We ran HISS on C on As's site with added H near the interface of Al2O3 on As-terminated In0.5Ga0.5As(001) (at a depth of 3.8 Å in In0.5Ga0.5As, measured from interface 1 between its upper As-terminated (001) face and Al2O3) (remark: one site in one model; one charge is only metastable; the same calculation in HSE06 missed its lab check) and found that its transition level above valence band of In0.5Ga0.5As (0/-1) is 1.37 eV, its transition level above valence band of In0.5Ga0.5As (0/-2) is 1.25 eV and its transition level above valence band of In0.5Ga0.5As (-1/-2) is 1.14 eV. When a Ga atom (neighbours O at 1.89, 1.92, 1.96 and 2.01 Å; H at 1.67 Å; nearest metal In at 3.13 Å; 1.67 Å from the defect) at interstitial H (charge -1; as H on metal; nearest metals Ga at 1.7 Å, In at 1.9 Å, Ga at 2.8 Å, Ga at 3.0 Å and Ga at 3.0 Å) in a-In–Ga–Zn–O with cation ratio In:Ga:Zn = 2:3:1 is calculated with r2SCAN ΔSCF (remark: not checked against measurements; a learned potential made the glass; usually not the lowest form at this charge; without the cell's charged background, about 0.2 eV higher per unit of positive charge), the core-level Ga 2p binding-energy shift (relative to its element's mean in the defect-free film) is 0.06 eV.